Computed values

r2SCAN+rVV10 run on epitaxial Rh strained to the in-plane lattice of Ni(100) (remark: this method missed its lab check on wetting) finished: ΔE per atom for adding monolayer 1 from unstrained bulk metal (< 0 for wetting) = 0.21 eV, layer-resolved formation energy per atom, ML 2, relative to unstrained bulk metal = 0.50 eV, layer-resolved formation energy per atom, ML 3, relative to unstrained bulk metal = 0.36 eV, change in surface energy on adding the first monolayer, relative to the bulk metal = 0.55 J m⁻², monolayer binding energy per adatom, relative to atoms in vacuum, for the first ML (> 0 if bound) = 5.58 eV, subsurface burial energy of the first monolayer, per atom (negative if burial is favored) = 0.17 eV
r2SCAN+rVV10 run on pseudomorphic Cu on Ni(111) (remark: this method missed its lab check on wetting) finished: ΔE per atom for adding monolayer 1 from unstrained bulk metal (< 0 for wetting) = -0.11 eV, change in surface energy on adding the first monolayer, relative to the bulk metal = -0.35 J m⁻², monolayer binding energy per adatom, relative to atoms in vacuum, for the first ML (> 0 if bound) = 4.25 eV, subsurface burial energy of the first monolayer, per atom (negative if burial is favored) = 0.24 eV
DFT-PBEsol run on pseudomorphic Ti on Fe(100) (remark: the same calculation in r2SCAN+rVV10 missed its lab check on wetting) finished: ΔE per atom for adding monolayer 1 from unstrained bulk metal (< 0 for wetting) = -0.72 eV, layer-resolved formation energy per atom, ML 2, relative to unstrained bulk metal = 0.03 eV, layer-resolved formation energy per atom, ML 3, relative to unstrained bulk metal = 0.08 eV, change in surface energy on adding the first monolayer, relative to the bulk metal = -1.48 J m⁻², monolayer binding energy per adatom, relative to atoms in vacuum, for the first ML (> 0 if bound) = 6.54 eV, subsurface burial energy of the first monolayer, per atom (negative if burial is favored) = 0.30 eV
RPBE run on epitaxial Co strained to the in-plane lattice of Fe(110) (remark: the same calculation in r2SCAN+rVV10 missed its lab check on wetting) finished: ΔE per atom for adding monolayer 1 from unstrained bulk metal (< 0 for wetting) = -0.13 eV, change in surface energy on adding the first monolayer, relative to the bulk metal = -0.37 J m⁻², monolayer binding energy per adatom, relative to atoms in vacuum, for the first ML (> 0 if bound) = 4.48 eV, subsurface burial energy of the first monolayer, per atom (negative if burial is favored) = 0.03 eV
r2SCAN+rVV10 run on epitaxial Nb strained to the in-plane lattice of Zr(0001) (remark: this method missed its lab check on wetting; the slab's magnetism may be an artefact) finished: ΔE per atom for adding monolayer 1 from unstrained bulk metal (< 0 for wetting) = 0.89 eV, layer-resolved formation energy per atom, ML 2, relative to unstrained bulk metal = -0.08 eV, layer-resolved formation energy per atom, ML 3, relative to unstrained bulk metal = 0.33 eV, change in surface energy on adding the first monolayer, relative to the bulk metal = 1.58 J m⁻², monolayer binding energy per adatom, relative to atoms in vacuum, for the first ML (> 0 if bound) = 5.87 eV, subsurface burial energy of the first monolayer, per atom (negative if burial is favored) = -0.51 eV
rev-vdW-DF2 run on coherently strained Ag film on bare TiC(100) (remark: the same calculation in r2SCAN+rVV10 missed its lab check on wetting) finished: ΔE per atom for adding monolayer 1 from unstrained bulk metal (< 0 for wetting) = 0.42 eV, layer-resolved formation energy per atom, ML 2, relative to unstrained bulk metal = -0.37 eV, layer-resolved formation energy per atom, ML 3, relative to unstrained bulk metal = 0.07 eV, change in surface energy on adding the first monolayer, relative to the bulk metal = 0.72 J m⁻², monolayer binding energy per adatom, relative to atoms in vacuum, for the first ML (> 0 if bound) = 2.35 eV
RPBE run on coherently strained Ir on TiN(111) with a full O monolayer where the next N layer would sit (remark: the same calculation in r2SCAN+rVV10 missed its lab check on wetting; an idealized termination) finished: ΔE per atom for adding monolayer 1 from unstrained bulk metal (< 0 for wetting) = 2.65 eV, layer-resolved formation energy per atom, ML 2, relative to unstrained bulk metal = -0.06 eV, layer-resolved formation energy per atom, ML 3, relative to unstrained bulk metal = 0.19 eV, change in surface energy on adding the first monolayer, relative to the bulk metal = 5.50 J m⁻², monolayer binding energy per adatom, relative to atoms in vacuum, for the first ML (> 0 if bound) = 3.87 eV
DFT-PBEsol run on pseudomorphic Rh on Pt(111) (remark: the same calculation in r2SCAN+rVV10 missed its lab check on wetting) finished: ΔE per atom for adding monolayer 1 from unstrained bulk metal (< 0 for wetting) = 0.38 eV, layer-resolved formation energy per atom, ML 2, relative to unstrained bulk metal = -0.06 eV, layer-resolved formation energy per atom, ML 3, relative to unstrained bulk metal = 0.03 eV, change in surface energy on adding the first monolayer, relative to the bulk metal = 0.92 J m⁻², monolayer binding energy per adatom, relative to atoms in vacuum, for the first ML (> 0 if bound) = 6.29 eV, subsurface burial energy of the first monolayer, per atom (negative if burial is favored) = -0.41 eV
DFT-PBEsol run on epitaxial Re strained to the in-plane lattice of Al(100) (remark: the same calculation in r2SCAN+rVV10 missed its lab check on wetting) finished: ΔE per atom for adding monolayer 1 from unstrained bulk metal (< 0 for wetting) = 1.68 eV, layer-resolved formation energy per atom, ML 2, relative to unstrained bulk metal = -0.45 eV, layer-resolved formation energy per atom, ML 3, relative to unstrained bulk metal = 0.32 eV, change in surface energy on adding the first monolayer, relative to the bulk metal = 3.34 J m⁻², monolayer binding energy per adatom, relative to atoms in vacuum, for the first ML (> 0 if bound) = 7.10 eV, subsurface burial energy of the first monolayer, per atom (negative if burial is favored) = -1.39 eV
r2SCAN+rVV10 run on pseudomorphic Cu on Ir(100) (remark: this method missed its lab check on wetting) finished: ΔE per atom for adding monolayer 1 from unstrained bulk metal (< 0 for wetting) = -0.56 eV, layer-resolved formation energy per atom, ML 2, relative to unstrained bulk metal = 0.06 eV, layer-resolved formation energy per atom, ML 3, relative to unstrained bulk metal = -0.01 eV, change in surface energy on adding the first monolayer, relative to the bulk metal = -1.22 J m⁻², monolayer binding energy per adatom, relative to atoms in vacuum, for the first ML (> 0 if bound) = 4.70 eV, subsurface burial energy of the first monolayer, per atom (negative if burial is favored) = 1.11 eV
rev-vdW-DF2 run on epitaxial Zn strained to the in-plane lattice of Ir(110) (remark: the same calculation in r2SCAN+rVV10 missed its lab check on wetting) finished: ΔE per atom for adding monolayer 1 from unstrained bulk metal (< 0 for wetting) = -1.46 eV, layer-resolved formation energy per atom, ML 2, relative to unstrained bulk metal = 0.04 eV, layer-resolved formation energy per atom, ML 3, relative to unstrained bulk metal = -0.13 eV, change in surface energy on adding the first monolayer, relative to the bulk metal = -2.22 J m⁻², monolayer binding energy per adatom, relative to atoms in vacuum, for the first ML (> 0 if bound) = 2.56 eV, subsurface burial energy of the first monolayer, per atom (negative if burial is favored) = 1.17 eV
RPBE run on epitaxial Co strained to the in-plane lattice of Pt(100) (remark: the same calculation in r2SCAN+rVV10 missed its lab check on wetting) finished: ΔE per atom for adding monolayer 1 from unstrained bulk metal (< 0 for wetting) = 0.19 eV, layer-resolved formation energy per atom, ML 2, relative to unstrained bulk metal = 0.05 eV, layer-resolved formation energy per atom, ML 3, relative to unstrained bulk metal = 0.11 eV, change in surface energy on adding the first monolayer, relative to the bulk metal = 0.39 J m⁻², monolayer binding energy per adatom, relative to atoms in vacuum, for the first ML (> 0 if bound) = 4.16 eV, subsurface burial energy of the first monolayer, per atom (negative if burial is favored) = -0.61 eV